{"compound": "Mn2As2O7", "space_group": "C2/m", "system": "(110) surface, 5.2 Å film", "method": "r²SCAN+rVV10", "remark": "not the ground state", "calculated bandgap energy [eV]": 2.05}
{"compound": "CoPt₂Al₄", "space_group": "#166", "system": "neutral missing platinum atom (V_Pt), cell size N_atoms = 28", "method": "HSE", "near-Fermi-level density of states (DOS, window half-width ≈ 0.4 eV) [states/eV per atom]": 0.170}